Q: What does harmonic transition-state theory on optB88-vdW//rev-vdW-DF2 give for the reaction Mo(PhMe)2* → Mo(cyclo[C(CH2)CHCHCHCHCH])(PhMe)* + H* on Mo(110) precovered with 1.1 PhMe per nm² (1.75 nm² surface supercell) (remark: the same calculation in rev-vdW-DF2 missed its lab check on clean surfaces' barriers; the barrier may be far too high, as the path may not begin at the reactant's lowest pose; any barrier to entering the layer is left out; may be too fast, as any rise to the separated fragments isn't counted)?
A: The log10(reaction probability per collision from the gas) at 300 °C, site blocking by the layer ignored is 0.0.

Q: What does harmonic transition-state theory on RPBE//rev-vdW-DF2 give for the reaction Ni(iPr-dad)2* → Ni(CH3CH(CH3)NCHCHNC(CH3)CH3)(iPr-dad)* + H* on Al/Ni-terminated NiAl(110) precovered with 8.5 H per nm² (1.64 nm² cell, iPr-dad: 1,4-diisopropyl-1,4-diazabutadiene) (remark: any barrier to entering the layer is left out; may be too fast, as any rise to the separated fragments isn't counted)?
A: The log10(reaction probability per collision from the gas) at 300 °C, site blocking by the layer ignored is -23.9.

Task: estimate the harmonic transition-state theory on r2SCAN+rVV10//rev-vdW-DF2 result for the reaction IrCp(CO)2* → Ir(cyclo[CCHCHCHCH])(CO)2* + H* on Ir(100) (remark: the same calculation in rev-vdW-DF2 missed its lab check on barriers; it probably has a faster way to split).
Answer: log10 of the reactive sticking probability at 300 °C 0.0

Q: What does harmonic transition-state theory on r2SCAN+rVV10//rev-vdW-DF2 give for cleavage of NiCl₂* into NiCl* + Cl* on a δ-Ni₂Si(100) slab (cell axes b < a < c) terminated by Ni and pre-covered by 13.4 Si per nm² (1.05 nm² surface supercell) (remark: the same calculation in rev-vdW-DF2 missed its lab check on clean surfaces' barriers; the saddle is mainly another motion than the bond's breaking)?
A: The log10 of the reactive sticking probability at 300 °C is 0.0.

Task: estimate the harmonic transition-state theory on rev-vdW-DF2 result for the reaction H2O* → OH* + H* on Ru(10-15) precovered with 1.2 dmpd per nm² (1.69 nm² cell, dmpd: 2,4-dimethylpentadienyl) (remark: this method missed its lab check on clean surfaces' barriers; any barrier to entering the layer is left out).
Answer: log10(reaction probability per collision from the gas) at 300 °C, site blocking by the layer ignored -0.1

Task: estimate the harmonic transition-state theory on optB88-vdW//rev-vdW-DF2 result for the reaction H2O2* → 2 OH* on Rh(111) precovered with 2.5 Me-amd per nm² (1.57 nm² cell, Me-amd: N,N'-dimethylacetamidinate) (remark: the same calculation in rev-vdW-DF2 missed its lab check on clean surfaces' barriers; any barrier to entering the layer is left out).
Answer: log10(reaction probability per collision from the gas) at 300 °C, site blocking by the layer ignored 0.0

Q: What does harmonic transition-state theory on RPBE//rev-vdW-DF2 give for the C54-TiSi₂(111) surface step SiCl₄(a) → SiCl₃(a) + Cl(a) (Si-terminated, 1.7 C₆H₆/nm² preadsorbed) (1.82 nm² surface supercell) (remark: may be too fast, as any rise to the separated fragments isn't counted)?
A: The log10(reaction probability per collision from the gas) at 300 °C, site blocking by the layer ignored is -12.6.

Q: What does harmonic transition-state theory on RPBE//rev-vdW-DF2 give for the reaction Si2Cl6* → 2 SiCl3* on Si-terminated tetragonal MoSi2(112) precovered with 3.2 N(CH3)2 per nm² (1.24 nm² surface supercell) (remark: DFT didn't follow the whole path; may be too fast, as any rise to the separated fragments isn't counted; further bonds break past the saddle)?
A: The log10(reaction probability per collision from the gas) at 300 °C, site blocking by the layer ignored is -42.7.

Q: What does harmonic transition-state theory on optB88-vdW//rev-vdW-DF2 give for the reaction Co(CO)4* → Co(CO)3* + CO* on Co/Si-terminated CoSi(100) precovered with 2.6 N(CH3)2 per nm² (1.17 nm² cell) (remark: the same calculation in rev-vdW-DF2 missed its lab check on clean surfaces' barriers; the barrier may be too high, as the path starts above the reactants' lowest state; the saddle is mainly another motion than the bond's breaking; may be too fast, as any rise to the separated fragments isn't counted)?
A: The log10(reaction probability per collision from the gas) at 300 °C, site blocking by the layer ignored is 0.0.

Task: estimate the harmonic transition-state theory on rev-vdW-DF2 result for the reaction Cu(hfac)(vtms)* → Cu(vtms)* + hfac* on Al-terminated θ-CuAl2(001) precovered with 5.5 C2H5 per nm² (1.83 nm² cell, hfac: hexafluoroacetylacetonate, vtms: vinyltrimethylsilane, SiC5H12) (remark: this method missed its lab check on clean surfaces' barriers; the surface itself rearranges; the layer rearranges into a higher form than its reference, and a lower one may exist; any barrier to entering the layer is left out; no saddle was found on the path; may be too fast, as any rise to the separated fragments isn't counted).
Answer: log10(reaction probability per collision from the gas) at 300 °C, site blocking by the layer ignored -10.1

Q: What does harmonic transition-state theory on RPBE//rev-vdW-DF2 give for the surface reaction RuF₅* → RuF₄* + F* on the (110) face of CsCl-type RuSi with mixed Ru–Si termination and 7.2 preadsorbed CH₃ per nm² (0.97 nm² surface supercell) (remark: the saddle has no imaginary mode on a rigid slab; the surface itself rearranges; the layer rearranges into a higher form than its reference, and a lower one may exist; the saddle is mainly another motion than the bond's breaking; may be too fast, as any rise to the separated fragments isn't counted)?
A: The log10(reaction probability per collision from the gas) at 300 °C, site blocking by the layer ignored is -10.2.